Simulation summary

| compound | case | functional | remark | initial-state Bader charge of Co (no core hole) [e] | Bader charge on Co in the core-hole state, including the charge of the hole [e] | local spin magnetic moment on Co in the ground state [μB] | Co local magnetic moment (spin part, with core hole) [μB] |
|---|---|---|---|---|---|---|---|
| clean Co(0001) surface | surface Co atom (bonded to 9 Co, and to O and C of the adsorbate; 0.1 Å above the adsorbate-free surface's top heavy atom) beside the adsorbed product of the step OMe* → O* + CH3* (earlier: OMe is adsorbed alone), at a coverage of 1.19/nm² | r2SCAN on r2SCAN+rVV10 geometries | the product may have lower forms | 0.34 | 0.19 | 1.86 | 0.56 |